Compound	Case	Theory	Remark	Surface density that minimises the energy per adsorbed molecule (3.92, 4.58 and 5.49 compared) [molecules/nm²]
clean gold (111) surface	ordered monolayer of the carboxylic acid C12H25NO2 (R-COOH → RCOO* + ½ H2, R = 11-aminoundecyl)	BEEF-vdW on rev-vdW-DF2 geometries	this kind of calculation missed its lab check; without the herringbone reconstruction	4.58